CuAu3Ag2In4Sn2 (space group Pmm2, orthorhombic) | r2SCAN+SOC (remark: doubtful: the k-mesh, or the interpolation on it, may be too coarse) | DOS near EF (about ±0.4 eV): 0.396 states/eV per atom
BaPdPt2O6 (space group Cmmm, orthorhombic), same cell size and shape as SrPdPt2O6 | PBEsol+DMFT | maximum PM-phase persistent d-shell moment: 0.010 Bohr magnetons | largest instantaneous d-shell magnetic moment: 0.847 Bohr magnetons
LiTaTe2 (space group P63/mmc, hexagonal) | PET-MAD-S 1.6 (machine-learned potential) | volume: 23 Å^3/atom
C2H6Cl2STe (space group P21, monoclinic) | rVV10 | Hill shear modulus: 3.80 GPa | E_Hill: 10.36 GPa | ν_VRH: 0.364
Li2KICl2 (space group I-42m) | HSE06 | crystal density: 2.553 g/cc | nearest-neighbor distance averaged over all atoms: 2.627 Å | lattice parameter a: 5.818 Å | cell parameter along the c axis: 19.28 Å | average nearest-neighbor distance at the 8-coordinate K site: 3.543 Å
Sc3Ir2Mg3 (space group P-62m, hexagonal) | MS-B86bl | DOS near EF (about ±0.2 eV): 0.663 states/eV per atom
Ba2Ag4Sn3P (space group P-4m2), +1.5% shear strain between [110] and [001] | PBEsol | DOS near EF (about ±0.2 eV): 0.431 states/eV per atom | strain energy: 0.276 meV atom⁻¹ | shear stress: 0.242 GPa
C22H15Br2O6P (space group P1, triclinic) | MGGAC | mh* (harmonic average over directions): 3.296 mₑ